Computed values

With AM05, we obtain for Cd substituting for In (site 2 of 2) in TlInBr3 (space group R3) (1 in 6) (remark: doubtful: it includes the strain energy of another functional's geometry) a substitution energy of 0.36 eV.
Calculations on B substituting for Si (next to 3 Ge and 1 Si) in Sn3Ge5Si4 (space group Pm) (25% B) with LDA yield a DOS near EF (about ±0.4 eV) of 0.179 states/eV per atom.
Calculations on a (11-20) film of MgHgI2 (about 8 Å thick (on the ordered crystal's own axes), with Cl for the outermost I) with rVV10 yield a calculated energy gap of 2.09 eV.
With r²SCAN-L, we obtain for a neutral Cu-on-Zn antisite (next to 7 Cu and 1 Ni) in NiCu2Zn3 (space group P-3m1) (36-atom cell, from the pure elements) (remark: doubtful: it includes the strain energy of another functional's geometry) a defect formation energy of 0.24 eV.
With PBEsol, we obtain for the (110) FeZr₃ surface (space group P4/mmm) (9.0 Å slab) an E_surf of 1.68 J/m².
With PBEsol, we obtain for a (001) surface slab of Ni₂Co₆Fe (≈10-Å-thick layer with the outermost Co substituted by Pd, indices in the ordered crystal's lattice basis) a vacuum work function of 4.96 eV.
With MGGAC, we obtain for Zn₃CdS₂Te₂ (space group P3m1) a calculated smallest valence-to-conduction band gap at the same k-point of 1.382 eV.
With HSE06, we obtain for the (100) surface of Ir3Pt (space group I4/mmm) (3.8 Å film) a vacuum work function of 5.88 eV.
Calculations on Rh3In2S2 (space group R-3m) with rev-vdW-DF2 yield a mean atomic volume of 18.2 A^3/atom.
Calculations on a neutral P-on-Co antisite in KH2CoPO5 (space group Pmn21) (40-atom cell) with r²SCAN yield a mean outward NN displacement Δr around the defect of 0.131 Å and a max. displacement of host atoms of 0.888 Å.
In experiments on GaAs (F-43m), the surface energy is 0.73 J/m² (single crystal, (110) face, indentation bend fracture). With r²SCAN, we obtain for the (100) surface of GaAs (space group P42/mnm) (10.4 Å film) an E_surf of 0.46 J/m².
With r²SCAN+D3(BJ), we obtain for a neutral Cd antisite on the Sn site (Cd_Sn) (site 1 of 2) in SnCdO₂ (space group Pmm2) (24-atom supercell) a mean outward NN displacement Δr around the defect of 0.062 Å and a max. displacement of host atoms of 0.130 Å.